Calculated properties

L10 PdZn [P4/mmm] / RPBE + Boltzmann transport with electron-phonon scattering (remark: the same calculation in r2SCAN missed its lab check on Hall coefficients for a constant mean free path; so anisotropic that a polycrystal's value can lie far from the mean) / ordinary weak-field Hall coefficient at 295 K (negative if electron-like) (field along a): 0.005 ×10⁻¹⁰ m³/C / ordinary weak-field Hall coefficient at 295 K (negative if electron-like) (field along c): 1.26 ×10⁻¹⁰ m³/C / ordinary weak-field Hall coefficient at 295 K (negative if electron-like) (averaged over directions): 0.424 ×10⁻¹⁰ m³/C / phonon-limited Hall mobility at 295 K (from the means over directions): 10 cm²/(V s)
amorphous Al2O3 with 7.2 OH per nm², C atom (bonded to 3 H and C; one of 2 alike) of intact adsorbed HNEt2, coverage 0.90 per nm² / PBEsol ΔSCF on r²SCAN+rVV10 geometries (remark: not checked against measurements; one small patch, and a learned potential made the glass; the surface is metastable, as it has a lower form) / core-level C 1s binding-energy shift (relative to C bonded to 3 H and C in gaseous HNEt2): -0.25 eV